Calculated properties

B3LYP-D4/C-PCM with 12 explicit outer waters gives aqueous [NiI2(H2O)4] (octahedral, triplet) an av. Ni–I bond distance of 2.869 Å, an average Ni–O_w bond distance of 2.099 Å, a number of H-bonds donated to outer-shell waters of 6 and a number of solute–outer water hydrogen bonds with the solute as acceptor of 8.